DFT results

Ra (space group Fm$\bar{3}$m); r2SCAN; density: 5.04 g/cc; cohesive energy E$_c$: 1.45 eV/atom; D(E$_F$): 0.747 per eV per atom; vs measured: Ra (Im-3m): cohesive energy = 1.66 eV per atom; Ra (bcc, Im-3m): density = 5.5 g/cm³ (293.15 K)
CaNaP (space group P$\bar{6}$2m); r²SCAN+rVV10; calculated electronic band gap: 1.73 eV